Formula; Space group; Case; Functional; Remark; Result
tetragonal LaCu4Si3; P4/mmm; -; r²SCAN; -; V/N 15.8 Å^3/atom
(100) spinel Lu2MnSe4 surface; -; -; r²SCAN; may be polar; specific surface energy 0.72 J/m^2
CaSbO2I; P21/m; -; r2SCAN+rVV10; -; bulk modulus B_0 51 GPa
cubic Cs2Te; Fm-3m; -; r2SCAN+rVV10; -; magnetic moment per atom 0.00 Bohr magnetons per atom
(11-20) hexagonal K6MnS4 surface; P63mc; -; r²SCAN; -; specific surface energy 0.32 J/m^2
hexagonal YCuSn; P63mc; -; r²SCAN; -; "density 6.98 g cm⁻³; cohesion energy 4.43 eV/atom; D(E_F) 0.12 per eV per atom"
monoclinic NaYZrS4; P2/m; -; r²SCAN; -; bulk modulus B_0 35 GPa
CaNb3O8; Cm; (40-1) surface; r²SCAN; -; specific surface energy 0.75 J/m^2
tetragonal MgZrN2; I41/amd; -; HSE06; -; "calculated direct band gap 1.60 eV; calculated electronic band gap E_g with SOC included 1.57 eV"
hexagonal ZrMn2; P63/mmc; -; r²SCAN; -; "shear modulus 79 GPa; Young's modulus E 182 GPa"
triclinic Hf7ZrO16; P1; -; HSE06; -; heat of formation -3.61 eV/atom
Ti3CuGa2; Cmmm; (151) surface; r²SCAN; -; specific surface energy 1.83 J/m^2
rhombohedral MgZrO3; R-3; -; r²SCAN; -; "shear modulus 77 GPa; Young's modulus E 198 GPa"
orthorhombic perovskite SrMoO3; Imma; -; PBEsol+DMFT at 600 K; -; spectral weight on magnetic ions normalised to the total at the poorer edge of the DMFT energy gap, assigned 0 if there is no gap or a broad band sets it 0.00 %
orthorhombic Mn2PdB; Cmcm; -; PBEsol; -; V/N 10.6 Å^3/atom
tetragonal LaGdO2; I41/amd; -; r²SCAN; -; magnetic moment per atom 0.00 Bohr magnetons per atom